Calculated properties

Task: estimate the r²SCAN result for the (010) surface of ZnGa3ON3 (Pmn21).
Answer: ionization potential 5.66 eV

Task: estimate the r²SCAN result for the (130) surface of Mg3Ir2P2 (Cmcm).
Answer: γ_surf 1.08 J/m2

Task: estimate the r2SCAN's bands fitted to HSE06's (with spin-orbit coupling) result for Sn7SiO16 (Immm, no. 71).
Answer: HSE06 band gap of the underlying bands, including spin–orbit coupling 3.01 eV

Q: What does r2SCAN+D4 give for tetradymite (Bi2Te2S)?
A: The B_0 is 27 GPa.

Q: What does HSE give for ZnSb2O4 (P4_2/mbc, no. 135)?
A: The calculated E_g (direct) is 3.57 eV.

Task: estimate the r²SCAN result for the (100) surface of HoIrSi2 (Cmcm).
Answer: electron work function 4.27 eV

Q: What does Meep, on r2SCAN with the gap of HSE06 give for dolomite-type BaTi(BO3)2 (R-3)?
A: The extinction ratio of the wire-grid polarizer at 193 nm is 14.6 dB and the TM transmittance of the wire grid at 193 nm is 35 %.

Task: estimate the perturbation theory (r2SCAN) result for BeAg2GeSe4 (I-4, no. 82).
Answer: AMSET input high-frequency relative permittivity 8.0

Q: What does HSE give for Zn4TeS3 (R3m, no. 160)?
A: The mean atomic volume is 22.1 Å³/atom.

Task: estimate the AMSET without the carriers' screening of phonons (r2SCAN's bands fitted to HSE06's, with spin-orbit coupling) result for chalcopyrite InLiTe2.
Answer: AMSET-calculated hole mobility μ_h at 600 K 14 cm2/V·s, peak thermoelectric power factor (PF) for holes calculated with AMSET at 600 K 9.7 μW/(cm K²), Seebeck coefficient calculated with AMSET at 600 K and a hole concentration of 10¹⁹ cm⁻³ 399 μV K⁻¹, ZT_max (p-type, T = 600 K, κ_ph assumed) 0.41, second-best-axis μ_p at 600 K computed with AMSET 13 cm2/V·s and 1/τ_POP (holes, pure crystal, 600 K) 163.9 per ps

Task: estimate the HSE result for HgMgO2 (R-3m, no. 166) (temperature: 300).
Answer: phonon thermal conductivity in the direction of highest conductivity at 300 K from HSE06 Boltzmann transport calculations 25.85 W/mK, HSE06-BTE average κ_lat at 300 K with no isotope scattering 17.94 W/mK, four-phonon scattering rate normalized to the total rate for heat-carrying phonons at 300 K (BTE at the HSE06 level) 7.5 %, cutoff MFP giving half of the total lattice thermal conductivity at 300 K by the BTE with the HSE06 hybrid functional 37.2 nm, phonon thermal conductivity along a at 300 K from the BTE with HSE06 force constants 13.52 W/mK and κ_ph,b (300 K, HSE06 BTE) 13.52 W/mK

Task: estimate the r²SCAN result for AlYBa2Te5 (Cmc2_1, no. 36).
Answer: D_calc 5.21 g/cm3, energy above the convex hull of competing phases 7 meV atom⁻¹ and E_coh 4.18 eV atom⁻¹